C$_{6}$H$_{6}$ClN in P2$_{1}$/c was studied in r2SCAN+rVV10, where its magnitude of the Cl quadrupole coupling constant equals 68.2 MHz and its highest ν$_{NQR}$(Cl) equals 34.1 MHz.
Within DFT-r2SCAN, NiMgSi$_{2}$ in P2$_{1}$/m is found to have a magnitude of the Ni quadrupole coupling constant of 15.3 MHz and a highest ν$_{NQR}$(Ni) of 7.75 MHz.
Within DFT-r2SCAN, AcCoIO6 in P312 is found to have a magnitude of the O quadrupole coupling constant of 8.41 MHz and a highest ν$_{NQR}$(O) of 2.50 MHz.
Within r2SCAN+U, MnSrO$_{4}$ in P2$_{1}$/c is found to have a magnitude of the Mn quadrupole coupling constant of 74.7 MHz and a highest ν$_{NQR}$(Mn) of 21.0 MHz.